DFT results

Task: estimate the GW (G₀W₀@r2SCAN) result for SnP₂Se₃S₃ [R3].
Answer: calculated bandgap energy 1.72 eV

Task: estimate the r2SCAN result for Mg4GaSn2 [I4/mmm].
Answer: volume-specific absorption cross-section σ_abs/V of a small sphere in H₂O (400–700 nm) 10 μm²/μm³ and volume-specific absorption cross-section σ_abs/V of a small sphere in H₂O (700–1350 nm) 4.2 μm²/μm³

Q: What does r2SCAN give for BaSb₂Xe₅F₂₂ [Fmmm]?
A: The ⟨q_Bader⟩(Ba) is 1.82 e, the ⟨q_Bader⟩(Sb) is 3.41 e, the ⟨q_Bader⟩(Xe) is 1.26 e and the ⟨q_Bader⟩(F) is -0.68 e.

Q: What does r2SCAN+rVV10 give for K5H3Cl2 [C2/m]?
A: The m_e* (DOS) is 0.84 m₀, the effective conduction band density of states (300 K) is 1.9e+19 cm⁻³, the energy of the next conduction band above the lowest one is 0.81 eV, the hole effective mass is 6.3 m₀, the hole density-of-states effective mass is 10 m₀ and the effective density of states in the valence band at 300 K is 8e+20 cm⁻³.

Q: What does r2SCAN give for Sc2ZnIn [P4/mmm]?
A: The reflectance at a wavelength of 450 nm is 49 %, the reflectance at a wavelength of 550 nm is 53 %, the reflectance at a wavelength of 633 nm is 54 % and the reflectance at a wavelength of 650 nm is 55 %.

Task: estimate the r2SCAN result for YMgZr intermetallic [Pmmn].
Answer: volume-specific absorption cross-section σ_abs/V of a small sphere in H₂O (400–700 nm) 15 μm²/μm³ and volume-specific absorption cross-section σ_abs/V of a small sphere in H₂O (700–1350 nm) 3.7 μm²/μm³

Task: estimate the r2SCAN result for niobium carbide (Nb₅C₂) [C2/c].
Answer: volume per atom 14.8 Å^3/atom

Q: What does r2SCAN give for copper iron chromium selenide (Cu₃FeCr₈Se₁₆) [P4̄m2]?
A: The closest Cu–Se contact distance is 2.38 Å, the closest Fe–Se contact distance is 2.39 Å and the closest Cr–Se contact distance is 2.49 Å.

Q: What does r2SCAN give for sodium tantalum niobium nitride (Na₄TaNb₃N₈) [R3̄m]?
A: The enthalpy of formation is -1.02 eV/atom.

Q: What does r2SCAN shifted to the HSE06 gap give for BaY2GeN4 [Cmcm]?
A: The calculated onset energy in excess of the band gap E_g is 0.44 eV, the optical absorption edge at 10 μm⁻¹ (direct transitions only) is 3.45 eV, the absorption coefficient at 589 nm from direct transitions is 0.34 per μm and the limiting efficiency of a 0.5-micrometre-thick solar cell based on the direct absorption spectrum is 14.2 %.

Task: estimate the r2SCAN result for Sc₃Ru₂PdIn₃ intermetallic [P6̄2m].
Answer: reflectance trough wavelength 420 nm and reflectivity at the dip 48 %

Q: What does r2SCAN give for potassium calcium neptunium oxide (KCa₂NpO₆) [R3]?
A: The K 3p PDOS per atom integrated over occupied states is 6.0, the barycentre of the filled part of the K 3p band referenced to the valence band edge E_v is -11.34 eV, the Np 6d PDOS per atom integrated over occupied states is 1.8, the barycentre of the filled part of the Np 6d band referenced to the valence band edge E_v is -2.98 eV, the Np 5f PDOS per atom integrated over occupied states is 3.5 and the barycentre of the filled part of the Np 5f band referenced to the valence band edge E_v is -1.75 eV.